According to r2SCAN ΔSCF on r2SCAN+rVV10 geometries, a surface Al atom (bonded to 6 O; 1.6 Å below the adsorbate-free surface's top heavy atom) beside reacted HF (split into F (on Al) and H (on O)) on hydroxylated (11̄02) surface of α-Al₂O₃ with OH coverages of 4.1 nm⁻² (terminal) and 4.1 nm⁻² (bridging) (coverage 0.82 per nm²) (remark: its lab check passed, but had no case like this; other products may be lower) has an Al 2p3/2 binding energy shift relative to the substrate peak of 0.24 eV, an initial-state component of the Al 2p3/2 binding energy shift with respect to the substrate line of -0.03 eV and an Al 2p3/2 core-level shift from the substrate line (final-state part only) of 0.27 eV.

According to HSE06 ΔSCF on r2SCAN+rVV10 geometries, a surface Al atom (bonded to 3 N, and to O of the adsorbate; 1.8 Å below the adsorbate-free surface's top heavy atom; Al-N 1.86 to 1.88 Å, Al-adsorbate O 1.93 Å) beside intact adsorbed acetylacetone (enol) on partially F-terminated AlN(0001) (three F to every four top Al atoms) (coverage 1.00 per nm²) (remark: its lab check passed, but had no case like this; the slab has an unscreened polarization field; the slab's own field lowers the top's lines by roughly 0.55 eV against the substrate's; a bond of the surface opens) has an Al 2p3/2 binding energy shift relative to the substrate peak of 0.48 eV.